DFT results

* an N dangling bond (backed by three Ga) near the interface of SiO2 on the polar faces of GaN, 1.0 Å into the GaN from interface 2, the N face, (000-1), of GaN against SiO2, total charge 0, reaction: N• + H2 → N-H + H: LC-ωPBE (remark: one path at one site in one model; not checked against measurements) ΔETS vs. DB⁰ + H2(g) 1.31 eV, total-energy change from separated reactants to separated products -0.25 eV
* N dangling bond bonded to two Si, close to the interface of Si3N4 on polar GaN faces, 5.5 Å into the amorphous Si3N4 from interface 1, the Ga face, (0001), of GaN against Si3N4, total charge 0, reaction: N• + H2 → N-H + H: LC-ωPBE (remark: one path at one site in one model; an end point may not be fully relaxed; more than one step, with one saddle converged; not checked against measurements) ΔETS vs. DB⁰ + H2(g) 1.20 eV
* two-Si-backed N dangling-bond trap near the Si3N4-on-Si(001) interface, 4.4 Å into the amorphous Si3N4 from interface 1, total charge 0, reaction: N• + H2 → N-H + H: HISS (remark: one path at one site in one model; not checked against measurements) ΔETS vs. DB⁰ + H2(g) 0.71 eV, total-energy change from separated reactants to separated products -0.20 eV
* N dangling bond bonded to two Si, close to the interface of Si3N4 on polar Al0.25Ga0.75N faces, 2.7 Å into the amorphous Si3N4 from interface 1, the metal face, (0001), of Al0.25Ga0.75N against Si3N4, total charge 0, reaction: N• + H2 → N-H + H: hybrid DFT (HSE06) (remark: one path at one site in one model; the dangling bond's spin starts on another atom; the released atom ends up bonded, not free; more than one step, with one saddle converged; not checked against measurements) ΔETS vs. DB⁰ + H2(g) 1.05 eV